First-principles data

Formula  Symmetry  Case  Method  Remark  Result
PrAg7O12  Im-3  +2.25% uniaxial strain along [110]  SevenNet-l3i5 (machine-learned potential)  -  energy relative to the unstrained cell -3.379 meV/atom; uniaxial stress, positive in tension -1.069 GPa
In4Al3Sb2As5  R3m  -0.8% biaxial strain in the (10-10) plane  DFT (PBEsol)  -  energy relative to the unstrained cell 0.972 meV/atom; mean in-plane stress, positive in tension -0.780 GPa
CoFe4Ni15  P4/mmm, no. 123  -2% uniaxial strain parallel to [110]  MEAM (force field)  -  energy relative to the unstrained cell 3.810 meV/atom; uniaxial stress, positive in tension -5.645 GPa
isoferroplatinum (FePt3)  -  (001) biaxial strain, ε∥ = +1.6%, ε⊥ = 0  SevenNet-0 (machine-learned potential)  not the ground state  energy relative to the unstrained cell 11.99 meV/atom; mean in-plane stress, positive in tension 7.814 GPa
tetragonal InTe2Tl  I4/mcm, no. 140  biaxially strained by -1% in the (100) plane  PET-OMat-S (machine-learned potential)  -  energy relative to the unstrained cell 0.692 meV/atom; mean in-plane stress, positive in tension -0.344 GPa
CaH2  Fm-3m, no. 225  (001) biaxial strain, ε∥ = +1%, ε⊥ = 0  mBEEF  -  energy relative to the unstrained cell 1.237 meV/atom; mean in-plane stress, positive in tension 1.125 GPa
Hf3Si3N8  R3  +3% biaxial strain in the (0001) plane  PET-OMAD-S (machine-learned potential)  -  energy relative to the unstrained cell 15.56 meV/atom; mean in-plane stress, positive in tension 6.952 GPa
O2Pb  Pnma, no. 62  biaxially strained by -1.5% in the (010) plane  DFT (PBEsol)  -  energy relative to the unstrained cell 3.824 meV/atom; mean in-plane stress, positive in tension -2.759 GPa